When cleavage of the In-O bond of an In(OH)2(H2O)-OZn(OH)(H2O)2 model cluster (oxide of In, Ga, Zn or Sn, e.g. IGZO, ITO) by HCl in water (3 further explicit waters, etchant at 1 mol/L, its parts already together, a path on which the metal first binds the new group) is calculated with ωB97M-V/SMD//B3LYP-D4 (remark: this method missed its lab check; includes the metal's uptake of water; the metal may hold too few waters; forms with a further bridge, which can be much lower, were left out), the electronic energy ΔE of the intact-bond intermediate with a new non-aqua ligand on the metal, measured from the isolated reactants is -149.4 kJ/mol and the relative electronic energy of TS2 (In-O scission, separated reactants as zero) is -116.6 kJ/mol.
We ran ωB97M-V/SMD//B3LYP-D4 on the aqueous-phase oxidation of In(OH)2(H2O)-AsH2 (a model cluster for InAs) with H2O2 at the In-As bond (3 further explicit waters, etchant at 1 mol/L, multistep oxidation) (remark: this method missed its lab check; includes the metal's uptake of water; the metal may hold too few waters) and found that its electronic energy of the intermediate relative to the separated reactants (with the bond whole and no new group other than water on the metal after the oxidant has split) is -328.7 kJ/mol and its relative electronic energy of TS2 (In-As scission, separated reactants as zero) is -329.6 kJ/mol.